{"formula": "monoclinic Mo4Lu2O15", "sg": "P21/c, No. 14", "xc": "harmonic phonons in HSE06 (as a correction to r2SCAN's)", "root-mean-square displacement of O along one axis at 298 K by HSE06 [Å]": 0.122, "mean frequency of O's phonons by HSE06 [cm⁻¹]": 445}
{"formula": "orthorhombic Lu2CaO4", "sg": "Pnma, No. 62", "xc": "harmonic phonons in HSE06 (as a correction to r2SCAN's)", "root-mean-square displacement of O along one axis at 298 K by HSE06 [Å]": 0.083, "mean frequency of O's phonons by HSE06 [cm⁻¹]": 393}
{"formula": "orthorhombic GaNdO3", "xc": "harmonic phonons in HSE06 (as a correction to r2SCAN's)", "root-mean-square displacement of O along one axis at 298 K by HSE06 [Å]": 0.075, "mean frequency of O's phonons by HSE06 [cm⁻¹]": 421}
{"formula": "MnNaSi2O6 pyroxene", "xc": "harmonic phonons in HSE06 (with PBEsol+U's Born charges)", "root-mean-square displacement of O along one axis at 298 K by HSE06 [Å]": 0.08, "mean frequency of O's phonons by HSE06 [cm⁻¹]": 514}
{"formula": "double perovskite WMnBa2O6", "xc": "harmonic phonons in HSE06 (as a correction to r2SCAN's, with PBEsol+U's Born charges)", "root-mean-square displacement of O along one axis at 298 K by HSE06 [Å]": 0.095, "mean frequency of O's phonons by HSE06 [cm⁻¹]": 393}
{"formula": "Al8SiO14", "sg": "Pmc21", "xc": "harmonic phonons in HSE06 (as a correction to r2SCAN's)", "root-mean-square displacement of O along one axis at 298 K by HSE06 [Å]": 0.074, "mean frequency of O's phonons by HSE06 [cm⁻¹]": 530}
{"formula": "clinoenstatite-type MgGeO3", "xc": "harmonic phonons in HSE06 (as a correction to r2SCAN's)", "root-mean-square displacement of O along one axis at 298 K by HSE06 [Å]": 0.075, "mean frequency of O's phonons by HSE06 [cm⁻¹]": 494}
{"formula": "Al2SiO5", "sg": "Pnnm", "xc": "harmonic phonons in HSE06 (as a correction to r2SCAN's)", "root-mean-square displacement of O along one axis at 298 K by HSE06 [Å]": 0.07, "mean frequency of O's phonons by HSE06 [cm⁻¹]": 548}